Formula & System & Functional & Remark & Result \\
\hline
P21/c-phase ZrO₂ doped with magnesium (3.12% of cations), with oxygen vacancies on 1.56% of oxygen sites for charge compensation and on another 3.12% without compensation & fully relaxed Zr₃₁MgO₆₁ supercell, one special quasi-random structure & r²SCAN & not checked against measurements & direction-averaged clamped-strain static permittivity 19.9; average high-frequency dielectric constant ε_∞ 5.37; smallest principal static relative permittivity, strain-clamped 16.9; intermediate principal clamped static permittivity ε^S 20.9; largest principal static ε_r at constant strain 22.1 \\
(Y, Mo)-codoped t-ZrO₂ (P42/nmc) with dopants on 6.25% and 3.12% of cation sites, respectively & fully relaxed Zr₂₉Y₂MoO₆₄ supercell, one special quasi-random structure & HSE06 & the same calculation in r2SCAN+rVV10 missed its lab check & direction-averaged clamped-strain static permittivity 39.5; smallest principal static relative permittivity, strain-clamped 21.8; intermediate principal clamped static permittivity ε^S 46.3; largest principal static ε_r at constant strain 50.5 \\
cation-codoped polar orthorhombic HfO₂ containing Mg (6.25% of cation sites) and Nb (12.5% of cation sites) & fully relaxed Hf₂₆Nb₄Mg₂O₆₄ supercell, one special quasi-random structure & r²SCAN & - & direction-averaged clamped-strain static permittivity 24.1; static k value along the long a-axis at fixed strain 21.0; ε_b at fixed strain (static) 26.1; static dielectric constant along the polar c axis at fixed strain 25.3 \\
cation-codoped polar orthorhombic Hf₀.₅Zr₀.₅O₂ containing Sr (6.25% of cation sites) and Nb (12.5% of cation sites) & fully relaxed Hf₁₃Zr₁₃Nb₄Sr₂O₆₄ supercell, one special quasi-random structure & HSE06 & - & direction-averaged clamped-strain static permittivity 28.6; static k value along the long a-axis at fixed strain 22.0; ε_b at fixed strain (static) 32.9; static dielectric constant along the polar c axis at fixed strain 31.1 \\
polar orthorhombic (Pca21) HfO₂ with N on 1.56% of the anion sites and H on 1.56% of the anion sites & fully relaxed Hf₃₂O₆₂NH supercell & HSE06 & - & direction-averaged clamped-strain static permittivity 20.7; static k value along the long a-axis at fixed strain 18.6; ε_b at fixed strain (static) 21.9; static dielectric constant along the polar c axis at fixed strain 21.7 \\
anatase TiO2 with 1 Er for Ti and 1 Ta for Ti in 16 formula units & lowest arrangement found, stress-free, space group P1, the ideal anatase cell's axes a ≤ b, single domain at 0 K and fixed strain & r2SCAN+rVV10 with PBEsol's Born charges and ε∞ & this method missed its lab check; the cell is polar, so this may be a frozen ferroelectric's response & avg. static dielectric constant κ 48.3; static dielectric constant along a 55.0; static permittivity in the b direction 62.9; zero-frequency relative permittivity for E ∥ c 27.1 \\
tetragonal (P42/nmc) Hf0.5Zr0.5O2 with Sc on 12.5% of the cation sites and Mo on 6.25% of the cation sites & stress-free, one quasi-random Hf13Zr13Sc4Mo2O64 cell & LDA & the same calculation in r2SCAN+rVV10 missed its lab check & direction-averaged clamped-strain static permittivity 36.3; smallest principal static relative permittivity, strain-clamped 24.0; intermediate principal clamped static permittivity ε^S 39.5; largest principal static ε_r at constant strain 45.3 \\
polar orthorhombic (Pca21) ZrO₂ with N on 1.56% of the anion sites and H on 1.56% of the anion sites & fully relaxed Zr₃₂O₆₂NH supercell & r²SCAN & - & direction-averaged clamped-strain static permittivity 25.8; static k value along the long a-axis at fixed strain 22.1; ε_b at fixed strain (static) 27.2; static dielectric constant along the polar c axis at fixed strain 28.0 \\